Calculated properties

crystal & symmetry & system & functional & calculated E$_{g}$ [eV] \\
\hline
In2AlAs3 & P-3m1 & - & DFT-r2SCAN & 0.0 \\
Ag$_{2}$CrBr$_{6}$ & R$\bar{3}$, #148 & nanosheet, 1-layer & HSEsol & 0.0 \\
RhPd$_{5}$(010) surface & Cmmm, #65 & 17.4 Å thick & vdW-DF-cx & 0.0 \\
PbAt2 & P63mc & - & DFT-PBEsol & 1.4 \\
MoWTe4 & Pmn21 & - & rVV10 & 0.0 \\
FeGa$_{4}$Al & I4/mcm, #140 & - & DFT-PBEsol & 0.0 \\
SrMg$_{2}$AuGa(100) surface & I4mm, #107 & 6.6 Å thick & HSEsol & 0.0 \\
CaZrNbVO$_{8}$ & I$\bar{4}$m2, #119 & - & DD-RSH-CAM & 5.9 \\
TiWB$_{2}$(010) surface & Pmc2$_{1}$, #26 & 4.5 Å thick & HISS & 0.0 \\
Rb$_{3}$K$_{2}$CuAs$_{2}$ & R$\bar{3}$m, #166 & - & DFT-HSE06 & 1.3 \\
ScTiPt & P$\bar{6}$2m, #189 & - & DFT-r2SCAN & 0.0 \\
ordered Sn$_{0.5}$Si$_{0.5}$C$_{3}$ & I$\bar{4}$, #82 & - & DFT-HSE06 & 2.3 \\